First-principles data

r2SCAN gives Ti substituting for Al at the coincidence interface of Al-terminated θ-CuAl2(001) with Ti(0001) (most stable site, one solute atom per 1.08 nm², matched at 3:15 surface cells, rotated by 15°, Ti strained by 0.1% and -3.6%) (remark: an idealized interface, with no sites tried inside the Ti; the partner has distorted; the host has moments that may be an artifact; the interface was relaxed in a higher electronic state) a shortest Ti-Cu distance from the solute of 2.56 angstrom, a shortest Ti-Al distance from the solute of 2.80 angstrom, an atomic magnetic moment of the Ti solute, Hirshfeld partitioning of 0.02 μ_B and a Ti solute Voronoi volume of 15.8 Å³.